Calculated properties

Calculations on a Sr–N defect pair (Sr_Hf–N_O) in HZO [Pc] (polar orthorhombic phase, Hf and Zr in alternate (001) planes, charge 0, spin 1/2, on the O site with 2 Hf and 1 Zr at a mean 2.11 Å, about C1 symmetry, nucleus: N with 1 O at 1.38 Å, 1 Hf at 2.17 Å, 1 Zr at 2.19 Å and 1 Sr at 2.70 Å, part of the defect and with the most spin) with PBEsol on HSE06 geometries yield an isotropic hyperfine parameter A_iso of ¹⁴N of 17.4 MHz, an axial part b of the ¹⁴N hyperfine interaction (A∥ = a_iso + 2b) of 34.7 MHz, a ¹⁴N quadrupole coupling constant e²qQ/h of -6.08 MHz and a site spin magnetisation (Voronoi-cell integration) of 0.670 electrons.

Calculations on interstitial Pt (Pt_i) in zirconium silicate [I4_1/amd] with r²SCAN with HSE06 band edges (remark: a lower state may be missing; spin-orbit coupling matters here, and is left out; less sure for a partly filled d or f shell; the host's gap may be too narrow) yield a (0/2-) level relative to the valence band maximum of 4.93 eV and a (0/2-) level's depth below the conduction band minimum of 1.52 eV.